Simulation summary

HSE06 on r2SCAN geometries predicts that an O atom (bonded to 4 In; 2.48 Å from the defect) at an O vacancy (charge +2; the missing O was bonded to 3 In; nearest metals In at 2.1 Å, In at 2.2 Å, In at 2.5 Å, In at 3.4 Å and In at 3.8 Å) in amorphous In₂O₃ (remark: such values missed their lab check; a learned potential made the glass) has a ¹⁷O quadrupolar coupling constant C_Q of 3.65 MHz. HSE06 on r2SCAN geometries predicts that an O atom (bonded to 3 Ga; 2.73 Å from the defect) at an O vacancy holding one H (charge +1; as H on metal; the missing O was bonded to 3 Ga; nearest metals Ga at 1.8 Å, Ga at 1.8 Å, Ga at 2.0 Å, Zn at 2.9 Å and Ga at 3.0 Å) in amorphous Ga-Zn oxide (Ga:Zn = 5:1) (remark: such values missed their lab check; a learned potential made the glass) has a ¹⁷O quadrupolar coupling constant C_Q of 4.46 MHz. HSE06 on r2SCAN geometries predicts that an O atom (bonded to 1 In, 2 Ga and 1 Zn; 3.51 Å from the defect) at interstitial H (charge +1; as a hydroxyl; nearest metals Zn at 2.3 Å, Ga at 2.5 Å, Ga at 2.6 Å, In at 2.6 Å and In at 2.9 Å) in amorphous In-Ga-Zn-O (In:Ga:Zn = 2:1:3) (remark: such values missed their lab check; a learned potential made the glass) has a ¹⁷O quadrupolar coupling constant C_Q of -1.91 MHz. LAK on r2SCAN geometries gives an O atom (bonded to 2 Ga and 1 Zn at 1.84 to 1.93 Å) in a-GaZnO (Ga:Zn = 2:1) (quenched sample no. 4, free of defects) (remark: such values missed their lab check; a learned potential made the glass) a ¹⁷O quadrupolar coupling constant C_Q of 5.19 MHz. r2SCAN meta-GGA predicts that an O atom (bonded to 3 In; 2.90 Å from the defect) at an O vacancy holding one H (charge +1; as H on metal; the missing O was bonded to 2 In and 1 Ga; nearest metals Ga at 1.9 Å, In at 2.3 Å, In at 2.6 Å, In at 3.2 Å and In at 3.4 Å) in a-InGaO (In:Ga = 2:1) (remark: such values missed their lab check; a learned potential made the glass) has a ¹⁷O quadrupolar coupling constant C_Q of 4.19 MHz and an EFG tensor asymmetry of 0.24. LAK on r2SCAN geometries gives an O atom (bonded to 1 In, 1 Ga and 1 Zn; 3.19 Å from the defect) at an O vacancy holding one H (charge -1; as H on metal; the missing O was bonded to 1 Ga and 3 Zn; nearest metals Zn at 1.5 Å, Ga at 1.7 Å, Zn at 2.0 Å, Zn at 2.3 Å and Ga at 3.5 Å) in amorphous In-Ga-Zn-O (In:Ga:Zn = 1:3:6) (remark: such values missed their lab check; a learned potential made the glass; metals trap two of the electrons, and in HSE06 such forms are almost never as stable as charge +1) a ¹⁷O quadrupolar coupling constant C_Q of 5.20 MHz. r2SCAN meta-GGA predicts that an O atom (neighbours Ga at 1.89 Å (which has 5 O), In at 2.06 Å (5 O), In at 2.20 Å (5 O); 2.24 Å from the defect) at an O vacancy holding one H (charge -1; as H on metal; the missing O was bonded to 2 In and 1 Ga; nearest metals Ga at 1.9 Å, In at 2.3 Å, In at 2.3 Å, In at 3.3 Å and In at 3.5 Å) in amorphous In-Ga-Zn-O (In:Ga:Zn = 3:2:1) (remark: such values missed their lab check; a learned potential made the glass; it may ionize in a larger cell; metals trap two of the electrons, and in HSE06 such forms are almost never as stable as charge +1) has a ¹⁷O quadrupolar coupling constant C_Q of -3.69 MHz and an EFG tensor asymmetry of 0.81. r2SCAN meta-GGA gives an O atom (bonded to 1 In and 2 Ga; 2.89 Å from the defect) at an O vacancy with one H 2.5 Å away (charge -1; as H on metal; the missing O was bonded to 3 In; the metals nearest to the vacant site are In at 1.6 Å, In at 1.9 Å, In at 2.2 Å, Ga at 3.2 Å and In at 3.5 Å) in a-InGaO (In:Ga = 1:1) (remark: such values missed their lab check; a learned potential made the glass; metals trap two of the electrons, and in HSE06 such forms are almost never as stable as charge +1) a ¹⁷O quadrupolar coupling constant C_Q of 5.93 MHz and an EFG tensor asymmetry of 0.49. LAK on r2SCAN geometries gives an O atom (bonded to 3 Ga; to 1 In and 2 Ga without the defect; 2.46 Å from the defect) at an O vacancy with two H 4.0 and 5.8 Å away (charge +2; as one H on metal and a hydroxyl; the missing O was bonded to 3 Ga; the metals nearest to the vacant site are Ga at 2.1 Å, Ga at 2.2 Å, Ga at 2.6 Å, Ga at 2.8 Å and Ga at 3.0 Å) in amorphous In-Ga oxide (In:Ga = 1:5) (remark: such values missed their lab check; a learned potential made the glass; includes a lasting rearrangement of the glass) a ¹⁷O quadrupolar coupling constant C_Q of 4.93 MHz. r2SCAN meta-GGA gives an O atom (bonded to 2 In and 3 Zn; 2.72 Å from the defect) at an O vacancy holding two H (charge +2; as one H on metal and a hydroxyl; the missing O was bonded to 1 In and 2 Zn; nearest metals Zn at 1.9 Å, Zn at 2.0 Å, In at 2.2 Å, Zn at 2.7 Å and Zn at 3.1 Å) in amorphous In-Ga-Zn oxide (In:Ga:Zn = 5:1:6) (remark: such values missed their lab check; a learned potential made the glass) a ¹⁷O quadrupolar coupling constant C_Q of 2.10 MHz and an EFG tensor asymmetry of 0.60. LAK on r2SCAN geometries gives an O atom (bonded to 1 Ga and 3 Zn at 1.84 to 2.32 Å) in a-GaZnO (Ga:Zn = 1:1) (quenched sample no. 4, free of defects) (remark: such values missed their lab check; a learned potential made the glass) a ¹⁷O quadrupolar coupling constant C_Q of 3.45 MHz. HSE06 on r2SCAN geometries predicts that an O atom (bonded to 2 In and 1 Ga; 3.32 Å from the defect) at interstitial H (charge -1; as H on metal; nearest metals In at 1.9 Å, In at 2.1 Å, Ga at 2.8 Å, In at 3.0 Å and Ga at 3.0 Å) in amorphous In-Ga-Zn-O (In:Ga:Zn = 1:4:1) (remark: such values missed their lab check; a learned potential made the glass; usually not the lowest form at this charge) has a ¹⁷O quadrupolar coupling constant C_Q of 5.99 MHz. HSE06 on r2SCAN geometries gives an O atom (bonded to 1 In, 1 Ga and 2 Zn; 3.98 Å from the defect) at interstitial H (charge +1; as a hydroxyl; nearest metals Ga at 2.3 Å, Zn at 2.4 Å, Zn at 2.5 Å, Zn at 2.5 Å and Ga at 2.9 Å) in low-density non-crystalline InGaZnO₄ (mass density 5.53 g/cm³) (remark: such values missed their lab check; a learned potential made the glass) a ¹⁷O quadrupolar coupling constant C_Q of 2.38 MHz. HSE06 on r2SCAN geometries gives an O atom (bonded to 1 In and 2 Zn; to 2 In and 2 Zn without the defect; 3.85 Å from the defect) at interstitial H (charge -1; as a hydroxyl; nearest metals Ga at 2.4 Å, Zn at 2.5 Å, In at 2.6 Å, In at 2.8 Å and In at 2.9 Å) in amorphous In-Ga-Zn oxide (In:Ga:Zn = 3:1:1) (remark: such values missed their lab check; a learned potential made the glass; it may ionize in a larger cell; metals trap two of the electrons, and in HSE06 such forms are almost never as stable as charge +1; includes a lasting rearrangement of the glass; the sign means little, as η is near 1) a ¹⁷O quadrupolar coupling constant C_Q of -2.06 MHz. HSE06 on r2SCAN geometries predicts that an O atom (bonded to 3 Ga; 3.24 Å from the defect) at an O vacancy holding one H (charge -1; as H on metal; the missing O was bonded to 3 Ga; nearest metals Ga at 1.9 Å, Ga at 1.9 Å, Ga at 2.0 Å, Ga at 2.6 Å and Ga at 3.2 Å) in amorphous Ga₂O₃ (remark: such values missed their lab check; a learned potential made the glass; metals trap two of the electrons) has a ¹⁷O quadrupolar coupling constant C_Q of 5.93 MHz. LAK on r2SCAN geometries gives an O atom (bonded to 1 Ga and 3 Zn; 3.10 Å from the defect) at an O vacancy (charge 0; the missing O was bonded to 2 In and 2 Zn; nearest metals Zn at 1.4 Å, In at 1.8 Å, Zn at 2.3 Å, In at 3.1 Å and Zn at 3.2 Å) in amorphous In-Ga-Zn-O (In:Ga:Zn = 1:3:2) (remark: such values missed their lab check; a learned potential made the glass; the sign means little, as η is near 1) a ¹⁷O quadrupolar coupling constant C_Q of 2.05 MHz. r2SCAN meta-GGA gives an O atom (bonded to 1 Ga and 2 Zn; 3.04 Å from the defect) at an O vacancy (charge 0; the missing O was bonded to 1 Ga and 2 Zn; nearest metals Zn at 1.6 Å, Zn at 1.6 Å, Ga at 1.6 Å, Zn at 3.3 Å and Zn at 3.4 Å) in amorphous Ga-Zn oxide (Ga:Zn = 1:2) (remark: such values missed their lab check; a learned potential made the glass; the sign means little, as η is near 1) a ¹⁷O quadrupolar coupling constant C_Q of 5.12 MHz and an EFG tensor asymmetry of 0.90. HSE06 on r2SCAN geometries predicts that an O atom (bonded to 1 In and 3 Zn; 2.79 Å from the defect) at an O vacancy holding one H (charge +1; as H on metal; the missing O was bonded to 1 In and 2 Zn; nearest metals Zn at 1.8 Å, Zn at 1.9 Å, In at 2.4 Å, In at 3.4 Å and Zn at 3.5 Å) in a-InZnO (In:Zn = 1:1) (remark: such values missed their lab check; a learned potential made the glass) has a ¹⁷O quadrupolar coupling constant C_Q of 2.16 MHz. LAK on r2SCAN geometries gives an O atom (bonded to 2 In and 1 Zn; 3.12 Å from the defect) at an O vacancy with one H 3.5 Å away (charge -1; as H on metal; the missing O was bonded to 1 In, 1 Ga and 1 Zn; the metals nearest to the vacant site are Zn at 1.7 Å, In at 1.9 Å, In at 2.4 Å, Zn at 3.3 Å and In at 3.4 Å) in amorphous In-Ga-Zn-O (In:Ga:Zn = 2:1:2) (remark: such values missed their lab check; a learned potential made the glass; it may ionize in a larger cell; metals trap two of the electrons, and in HSE06 such forms are almost never as stable as charge +1) a ¹⁷O quadrupolar coupling constant C_Q of 2.82 MHz. HSE06 on r2SCAN geometries predicts that an O atom (bonded to 4 In and 1 Zn; to 3 In and 1 Zn without the defect; 3.17 Å from the defect) at an O vacancy (charge +2; the missing O was bonded to 4 In; nearest metals In at 2.3 Å, In at 2.4 Å, In at 2.5 Å, In at 2.6 Å and Ga at 3.5 Å) in amorphous In-Ga-Zn-O (In:Ga:Zn = 3:1:2) (remark: such values missed their lab check; a learned potential made the glass) has a ¹⁷O quadrupolar coupling constant C_Q of -1.97 MHz. HSE06 on r2SCAN geometries predicts that an O atom (of a hydroxyl; neighbours Zn at 2.12 Å (which has 4 O), In at 2.13 Å (5 O), In at 2.25 Å (6 O); H at 1.023 Å; 1.02 Å from the defect) at interstitial H (charge +1; as a hydroxyl; nearest metals In at 2.6 Å, In at 2.7 Å, In at 2.7 Å, Zn at 2.8 Å and In at 2.9 Å) in a-InZnO (In:Zn = 2:1) (remark: such values missed their lab check; a learned potential made the glass; includes a lasting rearrangement of the glass) has a ¹⁷O quadrupolar coupling constant C_Q of -3.07 MHz and an EFG tensor asymmetry of 0.21. HSE06 on r2SCAN geometries predicts that an O atom (bonded to 3 In and 1 Zn; 2.56 Å from the defect) at an O vacancy with one H 2.5 Å away (charge -1; as H on metal; the missing O was bonded to 2 In, 1 Ga and 1 Zn; the metals nearest to the vacant site are In at 1.8 Å, In at 1.9 Å, In at 2.7 Å, In at 3.3 Å and Ga at 3.6 Å) in amorphous In-Ga-Zn-O (In:Ga:Zn = 5:1:3) (remark: such values missed their lab check; a learned potential made the glass; it may ionize in a larger cell; metals trap two of the electrons, and in HSE06 such forms are almost never as stable as charge +1) has a ¹⁷O quadrupolar coupling constant C_Q of 1.55 MHz. r2SCAN with semicore states predicts that an O atom (bonded to 2 In and 1 Zn at 2.00 to 2.12 Å) in amorphous In-Zn oxide (In:Zn = 1:2) (defect-free, quenched sample 7) (remark: such values missed their lab check; a learned potential made the glass; the sign means little, as η is near 1) has a ¹⁷O quadrupolar coupling constant C_Q of 3.24 MHz. LAK on r2SCAN geometries gives an O atom (neighbours Ga at 1.82 Å (which has 4 O), Zn at 2.08 Å (4 O), Zn at 2.09 Å (4 O), In at 2.26 Å (4 O); 2.1 Å from the defect) at an O vacancy (charge 0; the missing O was bonded to 1 In and 2 Ga; nearest metals In at 1.6 Å, Ga at 1.7 Å, Ga at 2.2 Å, Zn at 3.4 Å and Zn at 3.5 Å) in amorphous In-Ga-Zn-O (In:Ga:Zn = 2:1:1) (remark: such values missed their lab check; a learned potential made the glass) a ¹⁷O quadrupolar coupling constant C_Q of 2.48 MHz and an EFG tensor asymmetry of 0.67. LAK on r2SCAN geometries gives an O atom (bonded to 4 Zn at 1.93 to 1.98 Å) in a-GaZnO (Ga:Zn = 1:5) (quenched sample no. 4, free of defects) (remark: such values missed their lab check; a learned potential made the glass) a ¹⁷O quadrupolar coupling constant C_Q of 1.57 MHz. r2SCAN with semicore states predicts that an O atom (bonded to 4 In at 2.12 to 2.23 Å) in amorphous In-Ga-Zn-O (In:Ga:Zn = 10:1:1) (quenched sample no. 5, free of defects) (remark: such values missed their lab check; a learned potential made the glass; the sign means little, as η is near 1) has a ¹⁷O quadrupolar coupling constant C_Q of -1.90 MHz. r2SCAN meta-GGA gives an O atom (bonded to 4 In; 3.64 Å from the defect) at an O vacancy (charge 0; the missing O was bonded to 2 In, 1 Ga and 1 Zn; nearest metals Zn at 1.6 Å, Ga at 1.7 Å, In at 2.4 Å, In at 2.6 Å and In at 3.5 Å) in amorphous In-Ga-Zn-O (In:Ga:Zn = 2:3:1) (remark: such values missed their lab check; a learned potential made the glass; the sign means little, as η is near 1) a ¹⁷O quadrupolar coupling constant C_Q of 1.62 MHz and an EFG tensor asymmetry of 0.94. HSE06 on r2SCAN geometries predicts that an O atom (bonded to 4 Zn; 3.71 Å from the defect) at interstitial H (charge -1; as a hydroxyl; nearest metals Zn at 2.2 Å, Zn at 2.3 Å, Zn at 2.4 Å, Zn at 2.4 Å and Zn at 2.5 Å) in a-InZnO (In:Zn = 1:5) (remark: such values missed their lab check; a learned potential made the glass; metals trap two of the electrons, and in HSE06 such forms are almost never as stable as charge +1; includes a lasting rearrangement of the glass) has a ¹⁷O quadrupolar coupling constant C_Q of 1.93 MHz. r2SCAN meta-GGA predicts that an O atom (bonded to 3 In and 1 Ga; 3.12 Å from the defect) at an O vacancy with one H 2.6 Å away (charge -1; as H on metal; the missing O was bonded to 3 In and 1 Zn; the metals nearest to the vacant site are Ga at 1.7 Å, In at 1.7 Å, In at 2.5 Å, In at 2.9 Å and Zn at 3.2 Å) in amorphous In-Ga-Zn-O (In:Ga:Zn = 4:1:1) (remark: such values missed their lab check; a learned potential made the glass; metals trap two of the electrons, and in HSE06 such forms are almost never as stable as charge +1; the sign means little, as η is near 1) has a ¹⁷O quadrupolar coupling constant C_Q of 2.54 MHz and an EFG tensor asymmetry of 0.97. HSE06 on r2SCAN geometries predicts that an O atom (bonded to 2 In and 1 Ga; 3.42 Å from the defect) at interstitial H (charge +1; as a hydroxyl; nearest metals Ga at 2.3 Å, In at 2.4 Å, In at 2.6 Å, Ga at 2.7 Å and In at 2.9 Å) in a-InGaO (In:Ga = 1:2) (remark: such values missed their lab check; a learned potential made the glass) has a ¹⁷O quadrupolar coupling constant C_Q of 4.92 MHz.